Crystal, Space group, Case, Method, Remark, Result
low-density amorphous InGaZnO4 (4.75 g/cm³), -, "Zn atom (bonded to 4 O; 2.45 Å from the defect) at an O vacancy holding one H (charge -1; as H on metal; the missing O was bonded to 2 In and 1 Zn; nearest metals In at 2.1 Å, In at 2.1 Å, Zn at 2.2 Å, Zn at 2.7 Å and Zn at 3.6 Å)", LAK on r2SCAN geometries, "such values missed their lab check; a learned potential made the glass; metals trap two of the electrons, and in HSE06 such forms are almost never as stable as charge +1", ⁶⁷Zn quadrupolar coupling constant C_Q 30.6 MHz
Nb (niobium), Im-3m, F interstitial, RPBE + defect scattering theory, -, dilute-limit defect resistivity per at.% 5.19 μΩ cm per at.%
"hydroxylated ZrO2(-111) in the monoclinic phase, with 4.5 bridging OH/nm²", -, "reaction O-H* + Ru(EtCp)(NC4H4) → O-Ru(EtCp)* + pyrrole (Ru(EtCp)(NC4H4) = (ethylcyclopentadienyl)(pyrrolyl)ruthenium), 1.33 nm² cell, gas at 10 Pa", transition-state theory on rev-vdW-DF2//r2SCAN+rVV10, not checked against measurements, "Arrhenius desorption energy E_des of the gaseous product, T = 250 °C 0.89 eV; log10 of the first-order rate constant for desorption of the gaseous product in s⁻¹ at 250 °C 8.0"
ZnF2(110), -, "reaction Zn(NMe2)* + F* + Ga(NMe2)3(g) → Zn(NMe2)2* + GaF(NMe2)2(g) at a top Zn atom (originally bonded to 5 F), 1.65 nm² cell", HSE06-D3(BJ)//r2SCAN+rVV10, not checked against measurements; a state may be metastable, ΔE of ligand uptake 0.04 eV
(10-10)-plane 180° domain wall of wz-Zn0.583Mg0.417O, -, "the zigzag inversion boundary IDB*, one random arrangement of 216 sites", r2SCAN+rVV10, -, cell length a (monodomain) 3.243 Å; single-domain lattice constant c 5.146 Å
the gas-phase ion-pair formation e⁻ + InBr3(SMe2) → InBr2(SMe2)⁺ + Br⁻ + e⁻, -, -, PBE0-D3(BJ)//ωB97X-D3(BJ), not checked against measurements, thermochemical threshold at 0 K 6.77 eV
adsorbate-free W(110) against non-crystalline Si3N4 with 4.3 NH2 and 4.3 NH per square nanometre, -, "initial uptake of HfCl4 after the inhibitor 1-hexyne (100 Pa; a layer with a one-molecule gap in each cell wherever it stays), precursor at 10 Pa", transition-state theory on optB88-vdW//r2SCAN+rVV10 (no better than guessing on published processes), "r2SCAN+rVV10 missed its lab check on sticking probabilities; first steps on ideal surfaces, not a film's selectivity; one patch of a glass that a learned potential made; the limits are for a further step that takes 1 s or no time; the slab has a lower form; this approach missed its lab check on selectivity; uptake on Si3N4 may be too high; uptake on W(110) is rough", "lower bound on log10 of the ratio of uptake rates, W(110) to Si3N4, at 150 °C -18.6; lower bound on log10 of the ratio of uptake rates, W(110) to Si3N4, at 250 °C -18.5; lower bound on log10 of the ratio of uptake rates, W(110) to Si3N4, at 350 °C -18.3; upper limit of log10 of the uptake rate on W(110) over that on Si3N4 at 150 °C -16.1; upper limit of log10 of the uptake rate on W(110) over that on Si3N4 at 250 °C -13.9; upper limit of log10 of the uptake rate on W(110) over that on Si3N4 at 350 °C -12.3"
free-standing (01-11) film of 2 cation layers cut from hexagonal (P-3m1) La2O3, -, "indexed on a 3.9 × 3.9 × 6.1 Å cell, bare", r2SCAN+rVV10, the same calculation in HSE06 missed its lab check; the k-mesh can miss a band edge, ionisation energy from the bulk band edge (mean of both faces) 5.22 eV